CoNiZnGe (I4̄m2, no. 119) by r²SCAN => volume 11.6 Å^3/atom